Calculated properties

[r2SCAN + spin-orbit coupling] WFeNi14 (P4/mmm): magnetic anisotropy constant = -0.27 MJ/m³, magnetic anisotropy energy = -0.022 meV per magnetic atom
[r2SCAN] Ti-Pd-Pt compound TiPd2Pt (Cmcm): field gradient Vzz (Pt) = 14.2 ×10²¹ V/m², field gradient's asymmetry (Pt) = 0.04
[r2SCAN+rVV10] silver telluride (Ag2Te3) (Immm): daylight through a 10 nm film = 49 %
[r2SCAN] Ba-Ca-Pt compound Ba2Ca3Pt2 (C2/m): field gradient Vzz (Pt) = -11.4 ×10²¹ V/m², field gradient's asymmetry (Pt) = 0.96
[HSE06] KTlCu2F6 (Fm-3m): calculated band gap = 2.4 eV
[r2SCAN+rVV10] TiN(001) bonded to molybdenum disilicide-structured WSi2(001): contact angle = 73 degrees
[r2SCAN+rVV10] Ba-Sr-Cu compound Ba2SrCu (Cmcm): electrons per atom (filled shells, Ba 5p) = 6.0, band centre from the Fermi level (filled shells, Ba 5p) = -14.46 eV, electrons per atom (filled shells, Cu 3d) = 9.9, band centre from the Fermi level (filled shells, Cu 3d) = -2.76 eV
[r2SCAN + spin-orbit coupling] zirconium titanium selenide (ZrTiSe3) (C2/m): orbital moments (spins along [0.19 0 1], Ti) = -0.021 μB
[r2SCAN] Ir-Zn compound IrZn3 (P6_3/mmc), Ir-193 Mossbauer data: quadrupole splitting (Ir) = -0.58 mm/s, field gradient Vzz (Ir) = -3.75 ×10²¹ V/m², field gradient's asymmetry (Ir) = 0.00
[r2SCAN] lanthanum gold germanide (La3Au2Ge2) (C2/m): field gradient Vzz (Au) = 35.7 ×10²¹ V/m², field gradient's asymmetry (Au) = 0.36, quadrupole coupling size (Au) = 473 MHz, highest NQR line (Au) = 241 MHz
[GW (G₀W₀@HSE06)] IrGa3 (P42/mnm): calculated band gap = 0.2 eV
[r2SCAN+U shifted to the HSE06 gap] Sr4LaMn5O15 (C2/m): refractive index at 589 nm = 2.29
[r2SCAN shifted to the HSE06 gap] potassium lithium iridium oxide (K2Li2IrO4) (C2/m): refractive index at 589 nm = 1.50
[G0W0 and the Wannier-Mott model, for the lowest exciton, which may be dark or indirect] hexagonal InGaO3 (P6_3/mmc), with r2SCAN cell and atomic positions (remark: estimated for the indirect exciton, with the direct one at 3.75 eV, and with the binding by the Wannier–Mott model): calculated optical gap = 3.46 eV [measured: InGaO3 (β-Ga2O3 type, C2/m): band gap = 3.3 eV (approximate)]
[r2SCAN with HSE06 band edges] lanthanum zirconium oxide (La2Zr2O7) (C2/m), fluorine atom occupying an oxygen lattice site (FO), 2c (0, 0, 0.5) (remark: further charges may be stable): transition level above valence band (0/-1) = 5.12 eV, transition level below conduction band (0/-1) = 0.52 eV
[r2SCAN with hybrid band edges] film of amorphous Ti0.8Er0.2O1.63N0.18 on 1L MoS2 (remark: a learned potential made the glass; this method failed its lab check; 4f levels left out): electron barrier = 0.902 eV